First-principles data

At the r2SCAN-L level, Si-site Ti in magnesium metasilicate ilmenite (1/14 substitution) (remark: doubtful: it includes the strain energy of another functional's geometry) shows a substitutional energy of -1.14 eV.

At the r²SCAN level, HfCo₂Ga in P4/mmm shows a unit cell dimension a of 4.027 Å and a c of 3.303 Å.

According to EAM (force field), Ta₃Mo₄ in R-3m has a V/N of 16.6 Å³/atom.

According to r²SCAN, Mn-site Li in Mn₂Co₅Ni in I4/mmm (1/8 substitution) has a density of states within about 0.4 eV of the Fermi energy of 0.839 states/eV per atom, a degree of spin polarisation around EF of -60.66 %, a net spin magnetic moment per cell of 63.09 μ_B and a largest on-site spin moment of 3.538 μ_B.